Calculated properties

## bare W(110), adsorbed product of the step SiH3* → SiH2* + H* (earlier: SiH4 dissociates at its bond to H), coverage 0.88 per nm²
r2SCAN on r2SCAN+rVV10 geometries results
remark: the product may have lower forms
adsorbate-modified work function: 4.73 eV